DFT results

Mn1 Pt5 Ta4 in P4/mmm, No. 123; DFT-r2SCAN; average Ta Bader charge: 1.19 e; average Mn Bader charge: 0.89 e; average Pt Bader charge: -1.13 e
Ga1 Nb2 in I4/mcm, No. 140; DFT-r2SCAN; average Nb Bader charge: 0.56 e; average Ga Bader charge: -1.12 e
Fe2Co5Pt5 in C2/m; DFT-r2SCAN; average Fe Bader charge: 0.75 e; average Co Bader charge: 0.36 e; average Pt Bader charge: -0.66 e
Pd2RuO6 in P42/mnm; DFT-r2SCAN; average Pd Bader charge: 1.55 e; average Ru Bader charge: 2.01 e; average O Bader charge: -0.85 e
CaLa2F8 in C2/m; DFT-r2SCAN; average Ca Bader charge: 1.72 e; average La Bader charge: 2.39 e; average F Bader charge: -0.81 e
Cs1 Mo3 O8 in P-3m1, No. 164; r²SCAN+U; average Cs Bader charge: 0.91 e; average Mo Bader charge: 2.56 e; average O Bader charge: -1.08 e
K2NaH2IO6·4H2O in P-1, No. 2; r²SCAN+rVV10; average K Bader charge: 0.88 e; average Na Bader charge: 0.89 e; average H Bader charge: 0.63 e; average I Bader charge: 3.64 e; average O Bader charge: -1.26 e
ScRuGe in P-62m; DFT-r2SCAN; average Sc Bader charge: 1.58 e; average Ru Bader charge: -0.81 e; average Ge Bader charge: -0.77 e
Ag1 Ca1 Sr1 in I4mm, No. 107; DFT-r2SCAN; average Sr Bader charge: 1.09 e; average Ca Bader charge: 0.74 e; average Ag Bader charge: -1.83 e
Nb5 Zn1 in P4/mmm, No. 123; DFT-r2SCAN; average Nb Bader charge: 0.14 e; average Zn Bader charge: -0.70 e
Cl3 I1 Pd1 Tl2 in Amm2, No. 38; r²SCAN+rVV10; average Tl Bader charge: 0.73 e; average Pd Bader charge: 0.52 e; average I Bader charge: -0.29 e; average Cl Bader charge: -0.56 e
B2 O13 S3 Sr1 in Pnma, No. 62; DFT-r2SCAN; average Sr Bader charge: 1.76 e; average B Bader charge: 2.45 e; average S Bader charge: 4.10 e; average O Bader charge: -1.46 e
Al2 Ca2 Ni15 in R-3m, No. 166; DFT-r2SCAN; average Ca Bader charge: 1.36 e; average Ni Bader charge: -0.40 e; average Al Bader charge: 1.67 e
Ge2 S5 Tl2 in C2/c, No. 15; r²SCAN+rVV10; average Tl Bader charge: 0.65 e; average Ge Bader charge: 1.41 e; average S Bader charge: -0.83 e
Na4 O5 U1 in I4/m, No. 87; DFT-r2SCAN; average Na Bader charge: 0.87 e; average U Bader charge: 2.89 e; average O Bader charge: -1.27 e
Cl1 K3 Te1 in P21/m, No. 11; r²SCAN+rVV10; average K Bader charge: 0.80 e; average Te Bader charge: -1.52 e; average Cl Bader charge: -0.87 e